Simulation summary

crystal; space group; system; functional; result
Li4Fe3V3W2O16; P1; 57Fe Mössbauer spectrum; DFT-r2SCAN; average isomer shift relative to α-Fe 0.79 mm/s
Ga2(HPO3)3·4H2O; P21; -; DFT-r2SCAN; "n(Ga 4s) per atom summed over filled states 0.5; gallium 4s band centre (filled states only, valence band top at zero) -7.25 eV; n(Ga 4p) per atom summed over filled states 0.8; gallium 4p band centre (filled states only, valence band top at zero) -4.79 eV; n(H 1s) per atom summed over filled states 0.5; hydrogen 1s band centre (filled states only, valence band top at zero) -5.20 eV"
Rb₅CuO₂(CO₃); #25; -; r2SCAN + spin-orbit coupling; "spin-splitting energy ΔE (VB) 0.00 meV; conduction-band spin splitting Δ_c 0.00 meV"
MgFeP₂O₇; #2; -; r2SCAN+U shifted to the HSE06 gap; "n_∞ 1.67; high-frequency dielectric constant ε_∞ 2.80; refractive index at a wavelength of 589 nm 1.69; Δn (long-wavelength limit) 0.035; birefringence Δn at 589 nm 0.038; ν_d 66"